DFT results

| crystal | symmetry | method | result | measured |
|---|---|---|---|---|
| LiInW2O8 | C2/c | r2SCAN | calculated density 7.41 g/cm³; signed distance to the hull of all other phases (positive above) -37 meV atom⁻¹; cohesive energy of the solid 5.84 eV atom⁻¹ | density 7.42 g/cm³ (X-ray density, X-ray diffraction) |
| tetradymite-type Sb2Te2Se | R-3m | r2SCAN+rVV10 | calculated density 6.18 g/cm³; signed distance to the hull of all other phases (positive above) -12 meV atom⁻¹; cohesive energy of the solid 2.86 eV atom⁻¹ | - |
| TaMo5 | C2/m | PBEsol | calculated density 11.68 g/cm³; signed distance to the hull of all other phases (positive above) 2 meV atom⁻¹; total density of states (TDOS) at EF 0.51 per eV per atom | - |
| CaCdSb2 | Pnma | r2SCAN+rVV10 | calculated density 6.03 g/cm³; signed distance to the hull of all other phases (positive above) 20 meV atom⁻¹; cohesive energy of the solid 2.89 eV atom⁻¹; total density of states (TDOS) at EF 0.04 per eV per atom | - |
| LaPrS3 | Pnma | r2SCAN | calculated density 5.02 g/cm³; signed distance to the hull of all other phases (positive above) -5 meV atom⁻¹ | - |
| Zr2TcIn | Fm-3m | r2SCAN+rVV10 | calculated density 8.36 g/cm³; signed distance to the hull of all other phases (positive above) 157 meV atom⁻¹; cohesive energy of the solid 5.62 eV atom⁻¹; total density of states (TDOS) at EF 0.52 per eV per atom | - |
| ilmenite-type magnesium metagermanate | R-3 | r2SCAN | calculated density 4.96 g/cm³; cohesive energy of the solid 5.16 eV atom⁻¹ | density 4.97 g/cm³ (ilmenite) |
| AlGeP | P3m1 | r2SCAN+rVV10 | calculated density 3.40 g/cm³; signed distance to the hull of all other phases (positive above) 63 meV atom⁻¹; cohesive energy of the solid 4.21 eV atom⁻¹ | - |
| RuIr2 | P-3m1 | r2SCAN | calculated density 19.24 g/cm³; signed distance to the hull of all other phases (positive above) 21 meV atom⁻¹; cohesive energy of the solid 6.85 eV atom⁻¹; total density of states (TDOS) at EF 0.89 per eV per atom | - |
| Sc6Ni5Ru | Cmmm | r2SCAN | calculated density 5.85 g/cm³; signed distance to the hull of all other phases (positive above) 6 meV atom⁻¹; cohesive energy of the solid 4.98 eV atom⁻¹; total density of states (TDOS) at EF 0.63 per eV per atom | - |
| Sc3Mg2Pd3 | P6_3/mcm | r2SCAN | calculated density 5.57 g/cm³; signed distance to the hull of all other phases (positive above) -1 meV atom⁻¹; cohesive energy of the solid 4.17 eV atom⁻¹; total density of states (TDOS) at EF 0.84 per eV per atom | - |
| orthorhombic TiPd martensite | - | r2SCAN | calculated density 8.25 g/cm³; signed distance to the hull of all other phases (positive above) 6 meV atom⁻¹; cohesive energy of the solid 4.94 eV atom⁻¹; total density of states (TDOS) at EF 0.91 per eV per atom | - |
| Ta8Ir | I4/mmm | r2SCAN | calculated density 17.32 g/cm³; signed distance to the hull of all other phases (positive above) 30 meV atom⁻¹; cohesive energy of the solid 8.08 eV atom⁻¹; total density of states (TDOS) at EF 0.86 per eV per atom | - |
| In3BiTe | P21/m | r2SCAN+rVV10 | calculated density 7.10 g/cm³; signed distance to the hull of all other phases (positive above) 81 meV atom⁻¹; cohesive energy of the solid 2.71 eV atom⁻¹; total density of states (TDOS) at EF 0.02 per eV per atom | - |
| K24Ag7LaF48 | P-1 | r2SCAN | calculated density 3.39 g/cm³; signed distance to the hull of all other phases (positive above) 9 meV atom⁻¹; cohesive energy of the solid 3.58 eV atom⁻¹ | - |
| BaBi2O6 | P-31m | r2SCAN | calculated density 6.88 g/cm³; signed distance to the hull of all other phases (positive above) -10 meV atom⁻¹; cohesive energy of the solid 4.12 eV atom⁻¹ | - |
| Mo3Zn3N | Fd-3m | r2SCANh | calculated density 9.34 g/cm³; signed distance to the hull of all other phases (positive above) -14 meV atom⁻¹ | - |
| GeNbTe6 | C2/m | r2SCAN+D4 | calculated density 6.53 g/cm³; signed distance to the hull of all other phases (positive above) 27 meV atom⁻¹; total density of states (TDOS) at EF 0.45 per eV per atom | - |
| CsSmZnTe3 | Cmcm | HSE06+D3 | calculated density 5.88 g/cm³; signed distance to the hull of all other phases (positive above) -12 meV atom⁻¹ | density 5.575 g/cm³ (orthorhombic, 153 K, calculated from X-ray cell) |
| RbNa3Ag8 | P3m1 | r2SCAN | calculated density 6.38 g/cm³; signed distance to the hull of all other phases (positive above) 49 meV atom⁻¹; cohesive energy of the solid 2.25 eV atom⁻¹; total density of states (TDOS) at EF 0.28 per eV per atom | - |
| weberite-type Ag2NiCrF7 | Imma | r2SCAN+U | calculated density 5.31 g/cm³; signed distance to the hull of all other phases (positive above) -1 meV atom⁻¹ | - |
| PtTe2Cl6 | P-1 | r2SCAN+rVV10 | calculated density 4.36 g/cm³; signed distance to the hull of all other phases (positive above) 47 meV atom⁻¹; cohesive energy of the solid 2.76 eV atom⁻¹ | - |
| LiSrPrTeO6 | Cm | r2SCAN | calculated density 6.17 g/cm³; signed distance to the hull of all other phases (positive above) 6 meV atom⁻¹ | - |
| NaSbTe2 | R-3m | r2SCAN | calculated density 5.23 g/cm³; signed distance to the hull of all other phases (positive above) -26 meV atom⁻¹; cohesive energy of the solid 2.58 eV atom⁻¹ | NaSbTe2 (cubic, Fm-3m): density 5.24 g/cm³ (X-ray density, metastable, quenched) |
| Sc2Zr4N3 | P4_2/mnm | r2SCAN | calculated density 5.75 g/cm³; signed distance to the hull of all other phases (positive above) 83 meV atom⁻¹; cohesive energy of the solid 6.38 eV atom⁻¹; total density of states (TDOS) at EF 0.54 per eV per atom | - |
| Na7Sr8Mn8CoH48 | P1 | r2SCAN | calculated density 2.91 g/cm³; signed distance to the hull of all other phases (positive above) 40 meV atom⁻¹; cohesive energy of the solid 2.61 eV atom⁻¹ | - |
| Ca6MnO8 | Fm-3m | r2SCAN | calculated density 3.42 g/cm³; signed distance to the hull of all other phases (positive above) 24 meV atom⁻¹; cohesive energy of the solid 5.57 eV atom⁻¹ | - |
| Ti10O13 | C2/m | r2SCAN | calculated density 4.98 g/cm³; signed distance to the hull of all other phases (positive above) 43 meV atom⁻¹; cohesive energy of the solid 6.64 eV atom⁻¹; total density of states (TDOS) at EF 0.35 per eV per atom | - |
| BiInTe | C2/m | r2SCAN+rVV10 | calculated density 7.06 g/cm³; signed distance to the hull of all other phases (positive above) 25 meV atom⁻¹; cohesive energy of the solid 2.82 eV atom⁻¹ | - |
| AgIn3As2Te2 | P-4m2 | r2SCAN+rVV10 | calculated density 5.79 g/cm³; signed distance to the hull of all other phases (positive above) 10 meV atom⁻¹; cohesive energy of the solid 3.10 eV atom⁻¹ | - |
| zinc-blende cadmium telluride | F-43m | rev-vdW-DF2 | calculated density 5.66 g/cm³; signed distance to the hull of all other phases (positive above) -238 meV atom⁻¹ | density 5.85 g/cm³ (cubic) |
| Rb2AgVTe4 | Fddd | r2SCAN | calculated density 4.66 g/cm³; signed distance to the hull of all other phases (positive above) 16 meV atom⁻¹; cohesive energy of the solid 3.00 eV atom⁻¹ | - |